Calculated properties

| Crystal | Symmetry | System | Functional | Remark | Result |
|---|---|---|---|---|---|
| ordered Ba0.5Sr0.5Te | R3m | substitutional As impurity at the Te site (site 2 of 2), 1 out of 14 | r²SCAN+D4 | doubtful: it includes the strain energy of another functional's geometry | substitution energy E_sub 2.69 eV |
| Ti2Mo3 | C2/m | (100) surface, 12.7 Å film | r²SCAN+rVV10 | - | density of states within about 0.2 eV of the Fermi energy 1.055 states/eV per atom |
| WBaN3 | P1 | neutral Ba vacancy (site 1 of 2), supercell of 30 atoms | HSE06 | doubtful: the run may have ended in a false, metastable or unconverged electronic or spin state | total spin magnetic moment of the cell 0.000 μ_B |
| GaIn2Se3 | C2/m | - | HSE06+D3(BJ) | - | calculated widest DOS gap near the Fermi level EF 1.724 eV; calculated gap between the highest occupied and lowest unoccupied levels 1.724 eV |
| BNbO4 | F-43m | (110) surface, 5.4 Å film | vdW-DF2 | - | electron affinity 5.59 eV |
| (100) Bi2HgSn2 surface | P-1 | thickness t = 13.2 Å | LDA | - | surface energy γ 0.67 J m-2 |
| Ca4PBr5 | C2/m | - | MACE-MPA-0 (machine-learned potential) | - | Voigt–Reuss–Hill shear modulus 11.61 GPa; E_VRH 28.75 GPa; Poisson's ratio (Hill) 0.238; isotropic aggregate VP 3.316 km s⁻¹; transverse sound velocity vt of the polycrystalline aggregate 1.944 km s⁻¹; θD from elastic constants 202.2 K |
| hexagonal GaInO3 | P63/mmc | substitutional Ru impurity at the In site, 1 out of 6 | PBEsol | - | total spin magnetic moment of the cell 1.062 μ_B; largest single-site spin moment (m_max) 0.746 μ_B |